Computed values

1. KNbS2 in P-6m2: G0W0 from r2SCAN, with spin-orbit coupling where it matters, at 300 K electron DOS effective mass (G0W0) 3.25 m_0
2. TlBa2NbO6 in R-3m: G0W0 from r2SCAN, with spin-orbit coupling where it matters, at 300 K electron DOS effective mass (G0W0) 1.12 m_0
3. YNb3S6 in P6322, start: r²SCAN, carriers: electrons: G0W0 from r2SCAN, with spin-orbit coupling where it matters, at 300 K electron DOS effective mass (G0W0) 1.35 m_0
4. c-zirconium(IV) nitride in I-43d, start: r²SCAN, carriers: electrons: G0W0 from r2SCAN, with spin-orbit coupling where it matters, at 300 K electron DOS effective mass (G0W0) 0.68 m_0
5. BaSrBiInO6 in P21, start: HSE06, carriers: electrons: G0W0 from HSE06, with spin-orbit coupling where it matters, at 300 K electron DOS effective mass (G0W0) 0.36 m_0
6. ScInS2 in R-3m: G0W0 from r2SCAN, with spin-orbit coupling where it matters, at 300 K electron DOS effective mass (G0W0) 1.61 m_0
7. CdGeS in Pmn21, start: r²SCAN, carriers: electrons: G0W0 from r2SCAN, with spin-orbit coupling where it matters, at 300 K electron DOS effective mass (G0W0) 0.11 m_0
8. wolframite-type GaTaO4 in P2/c: G0W0 from r2SCAN, with spin-orbit coupling where it matters, at 300 K electron DOS effective mass (G0W0) 1.60 m_0